ωB97X-D3(BJ) predicts that gaseous NiBr(NH2)⁺ (doublet, cation of: amidobromonickel) (remark: a ground state's spin is unsure) has a ZPE of 0.673 eV, a lowest normal-mode frequency (harmonic) of 40 cm⁻¹ and an ω_max (harmonic) of 3532 cm⁻¹.